Computed values

AlGaIn2N4 in Amm2, #38 (uniaxial strain ε = +1% along [100]) was studied in r²SCAN, where its absorption edge at α = 10 μm⁻¹ equals 2.801 eV, its reflectance (589 nm) equals 19.47 %, its real refractive index (589 nm) equals 2.539, its k (589 nm) equals 0.295, its real refractive index (193 nm) equals 2.379 and its k (193 nm) equals 1.217.
Xe in Fm-3m, #225 (at a pressure of 4 GPa) was studied in PET-OMat-S+D3(BJ) (machine-learned potential), where its mean atomic volume equals 40.5 A^3/atom.